Simulation summary

transition-state theory on optB88-vdW//r²SCAN+rVV10 gives Si2H6 adsorbed on a-SiO2 slab with 4.1 surface OH per nm² (lateral cell area: 1.45 nm²) (remark: not checked against measurements; one patch of a glass that a learned potential made; the slab has a lower form) a Arrhenius activation energy of molecular desorption (250 °C) of 0.59 eV, a log10 of the rate constant of molecular desorption in s⁻¹ (150 °C) of 8.3, a log10 of the rate constant of molecular desorption in s⁻¹ (250 °C) of 9.7, a log10 of the rate constant of molecular desorption in s⁻¹ (350 °C) of 10.6 and a log10 of the rate constant of molecular desorption in s⁻¹ (450 °C) of 11.2.

transition-state theory on r²SCAN+rVV10 predicts that bis(cyclopentadienyl)dimethylhafnium adsorbed on a full inhibitor layer of (dimethylamino)trimethylsilane (bound by SiMe3(NMe2) → SiC5H14N* + ½ H2; 2.0 per nm²) on clean tungsten (110) surface (lateral cell area: 1.48 nm²) (remark: not checked against measurements; with estimated vibrations) has a Arrhenius activation energy of molecular desorption (250 °C) of 0.54 eV, a log10 of the prefactor of molecular desorption in s⁻¹ (250 °C) of 17.8, a log10 of the rate constant of molecular desorption in s⁻¹ (150 °C) of 11.3 and a log10 of the rate constant of molecular desorption in s⁻¹ (250 °C) of 12.6.

transition-state theory on rev-vdW-DF2//r²SCAN+rVV10 predicts that 1-hexyne adsorbed on amorphous Si3N4 with 4.3 NH2 and 4.3 NH per nm² (1.16 nm² cell) (remark: not checked against measurements; one patch of a glass that a learned potential made; the slab has a lower form) has a Arrhenius activation energy of molecular desorption (250 °C) of 0.60 eV, a log10 of the rate constant of molecular desorption in s⁻¹ (150 °C) of 10.0, a log10 of the rate constant of molecular desorption in s⁻¹ (250 °C) of 11.4, a log10 of the rate constant of molecular desorption in s⁻¹ (350 °C) of 12.3 and a log10 of the rate constant of molecular desorption in s⁻¹ (450 °C) of 12.9.

transition-state theory on optB88-vdW//r²SCAN+rVV10 predicts that tetrakis(dimethylamido)hafnium adsorbed on a full inhibitor layer of trimethylamine (bound by NMe3 → C3H8N* + ½ H2; 3.2 per nm²) on bare Ru(0001) (1.57 nm² cell) (remark: not checked against measurements; with estimated vibrations) has a Arrhenius activation energy of molecular desorption (250 °C) of 0.84 eV, a log10 of the rate constant of molecular desorption in s⁻¹ (150 °C) of 9.1, a log10 of the rate constant of molecular desorption in s⁻¹ (250 °C) of 11.0 and a log10 of the rate constant of molecular desorption in s⁻¹ (350 °C) of 12.3.